Within LDA, Li_Zn in B2 YbZn (1 in 16) (remark: doubtful) is found to have a density of states within about 0.4 eV of the Fermi level of 0.546 states/eV per atom. HfVW2O10 (Cm, no. 8) was studied in GGA-PBEsol, where its density of states within about 0.4 eV of the Fermi level equals 0.214 states/eV per atom, its spin polarisation near the Fermi level equals 28.94 % and its largest spin moment on one atom equals 0.406 μB. V_Rh (q = 0) in Ru3Rh2CoAl6 (Immm, no. 71) (24-atom cell) was studied in GGA-PBEsol, where its density of states within about 0.4 eV of the Fermi level equals 0.449 states/eV per atom. Within r²SCAN, V_Cd (q = 0) in CdOsF6 (R-3, no. 148) (32-atom cell) (remark: doubtful: the run may have ended in a false, metastable or unconverged electronic or spin state) is found to have a density of states within about 0.4 eV of the Fermi level of 0.234 states/eV per atom and a spin polarisation near the Fermi level of -100 %. Within HSE12s, HfAuAl (P31m, no. 157) is found to have a density of states within about 0.4 eV of the Fermi level of 0.328 states/eV per atom. rock salt ScS (Fm-3m, no. 225) was studied in TM, where its density of states within about 0.4 eV of the Fermi level equals 0.524 states/eV per atom. MnIr5 (P2/m, no. 10) was studied in vdW-DF-C09, where its density of states within about 0.4 eV of the Fermi level equals 0.977 states/eV per atom, its spin polarisation near the Fermi level equals 11.89 % and its largest spin moment on one atom equals 2.044 μB. Within LDA, ZrPd2Cu (Pmmn) is found to have a density of states within about 0.4 eV of the Fermi level of 0.436 states/eV per atom. Within GGA-PBEsol, Y4AlCl5 (P-1, no. 2) is found to have a density of states within about 0.4 eV of the Fermi level of 0.372 states/eV per atom. Zr3InB (Pm-3m, no. 221) was studied in r²SCAN, where its density of states within about 0.4 eV of the Fermi level equals 0.519 states/eV per atom. Cu_Pt in Ca3Pt6PdB2 (C2/m, no. 12) (1 in 18) was studied in r²SCAN+rVV10+SOC, where its density of states within about 0.4 eV of the Fermi level equals 0.250 states/eV per atom. As substituting for P (6-fold site) in LaCo5P3 (Cmcm) (1 in 12) was studied in r²SCAN, where its density of states within about 0.4 eV of the Fermi level equals 0.664 states/eV per atom. Within r²SCAN, Cu_Co (site 2 of 2) in Co3Pd (I4/mmm, no. 139) (4.17% Cu) is found to have a density of states within about 0.4 eV of the Fermi level of 0.760 states/eV per atom, a spin polarisation near the Fermi level of -67.45 %, a net spin moment of the cell of 46.8 μB and a largest spin moment on one atom of 2.103 μB. Within OFR2, Pb_Sn in D019 Ti3Sn (P63/mmc, no. 194) (25% Pb) is found to have a density of states within about 0.4 eV of the Fermi level of 1.212 states/eV per atom. Within BEEF-vdW, Ge_Bi (8-fold site) in RuBi2O6 (C2/m, no. 12) (1 in 8) is found to have a density of states within about 0.4 eV of the Fermi level of 0.345 states/eV per atom. Within HSE06, Cu_Zr (q = 0) (next to 3 C) in Zr4CuC2 (Cmcm, no. 63) (28-atom cell) is found to have a density of states within about 0.4 eV of the Fermi level of 0.473 states/eV per atom. Y5Ru2Ga (Fmmm, no. 69) was studied in GGA-PBEsol, where its density of states within about 0.4 eV of the Fermi level equals 0.781 states/eV per atom. As_Si (12-fold site) in Ti10Si7 (P-31m, no. 162) (1 in 14) was studied in r²SCAN+D3(BJ)-ATM, where its density of states within about 0.4 eV of the Fermi level equals 0.635 states/eV per atom. Within vdW-DF, La2Pt4InSi3 (C222) is found to have a density of states within about 0.4 eV of the Fermi level of 0.530 states/eV per atom. Within TM, Hg_Ga in ordered ZrPtGa0.5Al0.5 (P-6m2, no. 187) (1 in 6) is found to have a density of states within about 0.4 eV of the Fermi level of 0.646 states/eV per atom. Within SOGGA, Ni_Ge in L12 Fe3Ge (1 in 8) is found to have a density of states within about 0.4 eV of the Fermi level of 0.796 states/eV per atom, a spin polarisation near the Fermi level of -43.64 % and a largest spin moment on one atom of 2.277 μB. Within LDA, Pd_Au in Au12Ge (Im-3, no. 204) (1 in 24) (remark: doubtful) is found to have a density of states within about 0.4 eV of the Fermi level of 0.365 states/eV per atom. Within r²SCAN, V_Cu (q = 0) (6-fold site) in LaCu7O12 (Im-3, no. 204) (40-atom cell) is found to have a density of states within about 0.4 eV of the Fermi level of 0.406 states/eV per atom. Lu substituting for Sb (site 1 of 3) in hexagonal Sb2Te (P-3m1) (1 in 24) was studied in r²SCAN+D4, where its density of states within about 0.4 eV of the Fermi level equals 0.223 states/eV per atom.